1. hexagonal Hf2Co3Ge (P6_3/mmc, hexagonal), (10-10) facet, film 12.9 angstroms in thickness: r2SCAN WF 4.11 eV
2. orthorhombic VCr3 (Cmcm, orthorhombic), (0 0 1) facet, film 6.0 angstroms in thickness: HSE06 WF 4.93 eV
3. tetragonal AgAl3 (P4/nmm, tetragonal), (1 0 0) facet, film 8.6 angstroms in thickness: HSE06 WF 3.96 eV
4. Ta5Se2, free-standing 2D crystal: AM05 WF 3.80 eV
5. Mg3SnSe4 (I-42m), (100) surface, 15.4 Å film: PBEsol WF 5.19 eV
6. Sc3PdGa2, (101) slab, approximately 9 Å thick, {310} in cubic notation, with lead replacing the outermost gallium: r2SCAN WF 3.60 eV
7. LaPdPb (P-62m), (10-10) surface, 13.4 Å film: PBEsol WF 2.97 eV
8. α″-Fe8N, (1 0 1) facet, film 8.3 angstroms in thickness: HSE06 WF 4.54 eV
9. AuGeTe4, (100) slab, ~10 Å thick, indexed on the ordered crystal's axes, outermost Te replaced by S: rMS-RPBEl WF 5.64 eV
10. hexagonal La3Pt2NiIn3 (P-62m, hexagonal), (10-10) facet, film 13.1 angstroms in thickness: PBEsol WF 2.87 eV
11. Co2GaAl, (110) slab, roughly 8 angstroms thick: optB86b-vdW WF 5.02 eV
12. monoclinic PtNi3 (C2/m, monoclinic), (0 1 0) facet, film 5.2 angstroms in thickness: PBEsol WF 4.85 eV
13. tetragonal ScMnPt2 (I4/mmm, tetragonal), (1 0 0) facet, film 6.1 angstroms in thickness: TM WF 4.09 eV
14. hexagonal Hf2TlC (P6_3/mmc, hexagonal), (10-10) facet, film 5.7 angstroms in thickness: HSE06 WF 3.94 eV
15. tetragonal Sc2PdCu (P4/mmm, tetragonal), (1 1 0) facet, film 9.2 angstroms in thickness: HSE06 WF 3.46 eV
16. hexagonal Mg3Ru2PtSn3 (P-62m, hexagonal), (10-10) facet, film 19.4 angstroms in thickness: BEEF-vdW WF 4.31 eV
17. tetragonal LaRhGa (P4/nmm, tetragonal), (1 0 0) facet, film 6.4 angstroms in thickness: mBEEF WF 3.17 eV
18. TiMo3, (010) slab, approximately 9 Å thick, {110} in cubic notation, with aluminum replacing the outermost titanium: HSE06 WF 4.65 eV
19. orthorhombic TaW3 (Immm, orthorhombic), (0 1 0) facet, film 6.7 angstroms in thickness: LDA WF 4.75 eV
20. NbAuAl (P-6m2), (11-20) surface, 13.1 Å film: r2SCAN WF 4.67 eV
21. ScNi2Ga (Fm-3m), (110) surface, 6.3 Å film: HSE06 WF 4.02 eV
22. cubic Co4InS8 (F-43m, cubic), (0 0 1) facet, film 14.4 angstroms in thickness: LDA WF 5.64 eV
23. ZrTiN2 (I41/amd), (001) surface, 6.6 Å film: PBEsol WF 2.58 eV
24. tetragonal YPt3As (I4mm, tetragonal), (1 0 0) facet, film 4.0 angstroms in thickness: PBEsol WF 3.97 eV